{"compound": "a-GaZnO (Ga:Zn = 5:1)", "system": "Ga atom (with a share of the trapped electrons; neighbours O at 1.84, 1.94 and 2.00 Å; nearest metal Ga at 2.46 Å; 1.52 Å from the defect) at an O vacancy (charge 0; the missing O was bonded to 3 Ga; nearest metals Ga at 1.5 Å, Ga at 1.6 Å, Ga at 2.1 Å, Ga at 3.6 Å and Ga at 3.7 Å)", "method": "DFT (r2SCAN)", "remark": "not checked against measurements; a learned potential made the glass; with the core hole its sign may differ", "initial-state Ga 1s binding-energy shift (relative to its element's mean in the defect-free film) [eV]": 0.29, "initial-state Ga 1s binding-energy shift (relative to the same atom without the defect) [eV]": 0.18}
{"compound": "a-InGaO (In:Ga = 2:1)", "system": "Ga atom (bonded to 6 O; 3.94 Å from the defect) at interstitial H (charge -1; as H on metal; nearest metals In at 1.9 Å, In at 1.9 Å, Ga at 2.6 Å, In at 3.2 Å and Ga at 3.3 Å)", "method": "DFT (r2SCAN)", "remark": "not checked against measurements; a learned potential made the glass; usually not the lowest form at this charge; includes a lasting rearrangement of the glass; without the cell's charged background, about 0.2 eV higher per unit of positive charge; with the core hole its sign may differ", "initial-state Ga 1s binding-energy shift (relative to its element's mean in the defect-free film) [eV]": -0.31, "initial-state Ga 1s binding-energy shift (relative to the same atom without the defect) [eV]": -0.01}
{"compound": "amorphous Ga-Zn oxide (Ga:Zn = 1:1)", "system": "Ga atom (bonded to 5 O; 3.49 Å from the defect) at an O vacancy holding two H (charge +2; as one H on metal and a hydroxyl; the missing O was bonded to 2 Ga and 1 Zn; nearest metals Ga at 1.5 Å, Zn at 2.4 Å, Ga at 2.5 Å, Zn at 3.1 Å and Zn at 3.3 Å)", "method": "DFT (r2SCAN)", "remark": "not checked against measurements; a learned potential made the glass; without the cell's charged background, about 0.2 eV higher per unit of positive charge; with the core hole its sign may differ", "initial-state Ga 1s binding-energy shift (relative to its element's mean in the defect-free film) [eV]": 0.18, "initial-state Ga 1s binding-energy shift (relative to the same atom without the defect) [eV]": 0.11}
{"compound": "Ga2O3 with an amorphous structure", "system": "Ga atom (bonded to 5 O; 3.78 Å from the defect) at an O vacancy (charge +2; the missing O was bonded to 3 Ga; nearest metals Ga at 1.7 Å, Ga at 2.1 Å, Ga at 2.8 Å, Ga at 3.1 Å and Ga at 3.6 Å)", "method": "DFT (r2SCAN)", "remark": "not checked against measurements; a learned potential made the glass; includes a lasting rearrangement of the glass; without the cell's charged background, about 0.2 eV higher per unit of positive charge; with the core hole its sign may differ", "initial-state Ga 1s binding-energy shift (relative to its element's mean in the defect-free film) [eV]": -0.14, "initial-state Ga 1s binding-energy shift (relative to the same atom without the defect) [eV]": 0.18}
{"compound": "a-InGaO (In:Ga = 1:2)", "system": "Ga atom (bonded to 4 O; 2.96 Å from the defect) at interstitial H (charge -1; as a hydroxyl; nearest metals Ga at 2.3 Å, Ga at 2.4 Å, Ga at 2.6 Å, Ga at 3.0 Å and In at 3.3 Å)", "method": "DFT (r2SCAN)", "remark": "not checked against measurements; a learned potential made the glass; metals trap two of the electrons, and in HSE06 such forms are almost never as stable as charge +1; without the cell's charged background, about 0.2 eV higher per unit of positive charge; with the core hole its sign may differ", "initial-state Ga 1s binding-energy shift (relative to its element's mean in the defect-free film) [eV]": 0.21, "initial-state Ga 1s binding-energy shift (relative to the same atom without the defect) [eV]": -0.17}
{"compound": "a-InGaO (In:Ga = 1:1)", "system": "Ga atom (bonded to 5 O; to 6 O without the defect; 3.99 Å from the defect) at an O vacancy holding one H (charge -1; as H on metal; the missing O was bonded to 4 In; nearest metals In at 2.0 Å, In at 2.1 Å, In at 2.3 Å, In at 2.4 Å and In at 3.8 Å)", "method": "DFT (r2SCAN)", "remark": "not checked against measurements; a learned potential made the glass; it may ionize in a larger cell; metals trap two of the electrons, and in HSE06 such forms are almost never as stable as charge +1; without the cell's charged background, about 0.2 eV higher per unit of positive charge; with the core hole its sign may differ", "initial-state Ga 1s binding-energy shift (relative to its element's mean in the defect-free film) [eV]": -0.22, "initial-state Ga 1s binding-energy shift (relative to the same atom without the defect) [eV]": -0.06}
{"compound": "amorphous oxide with a metal composition of In:Ga:Zn = 5:1:3", "system": "Ga atom (bonded to 4 O; 3.85 Å from the defect) at an O vacancy holding one H (charge +1; as H on metal; the missing O was bonded to 4 In; nearest metals In at 2.0 Å, In at 2.0 Å, In at 2.3 Å, In at 3.6 Å and In at 3.6 Å)", "method": "DFT (r2SCAN)", "remark": "not checked against measurements; a learned potential made the glass; without the cell's charged background, about 0.2 eV higher per unit of positive charge; with the core hole its sign may differ", "initial-state Ga 1s binding-energy shift (relative to its element's mean in the defect-free film) [eV]": 0.13, "initial-state Ga 1s binding-energy shift (relative to the same atom without the defect) [eV]": -0.02}
{"compound": "amorphous In-Ga-Zn oxide (In:Ga:Zn = 1:2:1)", "system": "Ga atom (bonded to 4 O; 3.00 Å from the defect) at an O vacancy holding one H (charge -1; as H on metal; the missing O was bonded to 1 In, 1 Ga and 1 Zn; nearest metals Zn at 1.7 Å, Ga at 1.9 Å, In at 2.6 Å, Ga at 3.0 Å and Ga at 3.4 Å)", "method": "DFT (r2SCAN)", "remark": "not checked against measurements; a learned potential made the glass; it may ionize in a larger cell; metals trap two of the electrons, and in HSE06 such forms are almost never as stable as charge +1; without the cell's charged background, about 0.2 eV higher per unit of positive charge; with the core hole its sign may differ", "initial-state Ga 1s binding-energy shift (relative to its element's mean in the defect-free film) [eV]": -0.25, "initial-state Ga 1s binding-energy shift (relative to the same atom without the defect) [eV]": -0.07}